* MoFe2Ni9 (P4/mmm): r2SCAN mean interband ε2 from 800 to 2500 nm 65